According to RPBE, Ca₂TaN₃(010) (C2/c) has an energy of hydrogen adsorption with the revised Perdew–Burke–Ernzerhof (RPBE) functional of 0.00 eV.

According to r²SCAN+rVV10, TaSe₃(101) (P2₁/m) has a work function of 4.94 eV.

According to DFT-r2SCAN, RbHf4Ta2N9 (Cmcm) has an average volume per atom of 16.2 A^3/atom.

At the DFT-r2SCAN level, Ba₂₁OSe₆S₈F₁₂ (Cm) shows a total magnetic moment per atom of 0.00 μB/atom.

At the DFT-r2SCAN level, ZrV₁₇B₃₆(11-21) (P6/mmm) shows a surface energy γ of 2.67 J/m2.

According to DFT-r2SCAN, V4SiC3 (P63/mmc) has a formation enthalpy of -0.56 eV atom⁻¹.

According to DFT-r2SCAN, CoNiBeSi (P4mm) has a crystal density of 6.65 g/cm^3, a decomposition energy (negative if stable) of 85 meV per atom, an E_coh of 4.88 eV atom⁻¹ and an electronic DOS g(E_F) of 0.34 per eV per atom.

At the DFT-r2SCAN level, ScZr₃C₃O(102) (Amm2) shows a surface energy γ of 1.53 J/m2.

According to DFT-r2SCAN, TiSi₁₁N₁₆(100) (Pm) (remark: may be polar) has a surface energy γ of 2.28 J/m2.

According to DFT-r2SCAN, chalcopyrite BeSnAs₂ has a theoretical band gap of 0.99 eV.

According to DFT-r2SCAN, BiPdZr₈As₃Te₈ (R-3m) has a total magnetic moment per atom of 0.00 μB/atom.

According to r²SCAN+rVV10, MoTeSe (C2/m) has a formation enthalpy of -0.51 eV atom⁻¹.

According to DFT-r2SCAN, Sn₂(AsO₄)(PO₄)(OH)₂·2H₂O (P1) has an average volume per atom of 10.3 A^3/atom.

According to DFT-r2SCAN, Ca₅Zn₇Mo₆O₃₀ (P1) has a bulk modulus B of 71 GPa.

At the r²SCAN+rVV10 level, (N₂O)(SO₂F₂)₃ (P1) shows a shear modulus G of 6 GPa and a Young's modulus of 15 GPa.

According to DFT-r2SCAN, Hf₃Ta₂Ge₂As₂ (Pnma) has a total magnetic moment per atom of 0.00 μB/atom.

At the DFT-r2SCAN level, NaTaWS₄ (Pmmn) shows an average volume per atom of 19.6 A^3/atom.

According to DFT-r2SCAN, a neutral Sr monovacancy in SrCe₂O₄ (R-3m) has a net magnetic moment of the vacancy supercell relative to the pristine supercell of 0.52 μ_B.

According to DFT-r2SCAN, K₅AgP₂ (P6₃/mmc) has a total magnetic moment per atom of 0.00 μB/atom.

At the r²SCAN+U+rVV10 level, Mn₂GeSi₄O₁₂ (P-1) shows a bulk modulus B of 81 GPa.

According to DFT-r2SCAN, MnFe₆Ga₆ (Immm) has a formation enthalpy of -0.15 eV atom⁻¹.

At the HSEsol level, Li6Mg6In6Te17Se (P1) shows a total magnetic moment per atom of 0.00 μB/atom.

At the r²SCAN+rVV10 level, K₂TiO₃ (Cmcm) shows an average volume per atom of 15.6 A^3/atom.

At the DFT-HSE06 level, MoAs₂Te₂ (P3) shows a theoretical band gap of 1.17 eV.

According to r²SCAN+rVV10, K₂PbTi₂O₆ (I4/mmm) has a shear modulus G of 39 GPa and a Young's modulus of 103 GPa.

At the DFT-r2SCAN level, Si8O17 (Imm2) shows a formation enthalpy of -2.86 eV atom⁻¹.

According to HSE06 with spin-orbit coupling where it matters, averaged at 300 K, over all directions, Pb3WN4 (I-43m) has a direction-averaged hole mass from HSE06 of 0.89 m0.

According to DD-RSH-CAM with spin-orbit coupling, Cu₂InAlTe₄ (I-4) has a theoretical band gap of 1.65 eV.

At the G0W0 with spin-orbit coupling level, Tl₆Cd₂Br₃Cl₇ (Pm) shows a theoretical band gap of 3.81 eV.

According to RPBE, NiIn₃(001) (Cm) (spin polarisation off) has a surface energy γ of 0.48 J/m2.

At the DFT-r2SCAN level, Dy₂CrO₆ (C2/c) shows a crystal density of 7.18 g/cm^3 and a decomposition energy (negative if stable) of -19 meV per atom.

According to DFT-r2SCAN, a neutral Fe vacancy in FeAl (P4/mmm) (Fe-rich) has a formation energy E_f of 0.42 eV.